DFT results

1. HF-assisted H<sub>2</sub>O<sub>2</sub> oxidation of the Si-Si bond of the Si model cluster SiF<sub>3</sub>-SiH<sub>3</sub> in aqueous solution, 3 additional explicit water molecules, 1 M preassociated etchant, stepwise oxidation: r2SCAN-D4/SMD//B3LYP-D4 (remark: this method missed its lab check) ΔG‡ at 25 °C (maximum rise in G from the reactants or any prior minimum) 28.1 kJ mol⁻¹, decadic logarithm of the Eyring–Polanyi rate per bond in s⁻¹ at 25 °C with the pre-formed etchant complex at 1 mol dm⁻³ 7.9
2. bare β-Ga2O3(010), ordered monolayer of the amine C10H6F17N (R-NH2 → RNH2*, R = 1H,1H,2H,2H-perfluorodecyl), 1.46 molecules per nm², 1 per cell: r2SCAN+rVV10 on rev-vdW-DF2 geometries (remark: this kind of calculation missed its lab check; such changes were mostly too negative) WF shift vs. uncoated substrate (flat-band vacuum-level step) -0.63 eV
3. zinc-blende SiGe in F-43m, Ag on Si's site, an ordered alloy, net spin 2 μB at charge -1 and 1 μB at charge -2: r²SCAN (remark: the spin is unsure; such barriers missed their lab check, and real ones can be far lower) ΔE<sub>b</sub> for electron capture, q = -1 (classical, from potential energy curves along the configuration coordinate) 0.00 eV, Marcus activation energy for electron capture by the defect in charge state -1 0.00 eV, activation barrier for capture of a hole at charge -2, Marcus model 1.59 eV
4. the reaction BH* → B* + H* on Ir(100): harmonic transition-state theory on RPBE//rev-vdW-DF2 (remark: the saddle is mainly another motion than the bond's breaking) log10(k<sub>f</sub>/s⁻¹) at 200 °C 10.6, log10(k<sub>f</sub>/s⁻¹) at 300 °C 11.1, log10(k<sub>f</sub>/s⁻¹) at 400 °C 11.4, log10 of the backward rate constant in site⁻¹ s⁻¹ at 300 °C and unit coverages 7.7